Simulation summary

r2SCAN+rVV10 run on tetragonal In₂MgTe₄ (I4̄), interstitial Ag atom finished: ΔM_tot of the cell on adding one Ag atom = 0.00 μ_B
r2SCAN+rVV10 run on Mg2SnSe4 (P4122), interstitial Ag finished: ΔM_tot of the cell on adding one Ag atom = 0.00 μ_B
r2SCAN+rVV10 run on MgCdSe2 (P-4m2), interstitial Ag finished: ΔM_tot of the cell on adding one Ag atom = 0.00 μ_B